DFT results

| formula | system | theory | remark | shortest In–C bond length [angstrom] | largest bond length d(In–C) [angstrom] | smallest r(In–O) to a substrate atom [angstrom] | longest In–O bond length to the surface [angstrom] | vertical offset Δz from the highest non-H atom of the pre-adsorption surface [angstrom] |
|---|---|---|---|---|---|---|---|---|
| AlN(10-10), with one OH on each top Al and one H on each top N | In atom (in C2H6In; bonded to 2 C, and to 2 O of the surface) of the adsorbed product of the step O-H* + InMe3 → O-InMe2* + CH4, coverage 1.08 per nm² | r²SCAN+rVV10 | the surface is metastable, as it has a lower form; the product may have lower forms | 2.15 | 2.16 | 2.07 | 2.32 | 1.5 |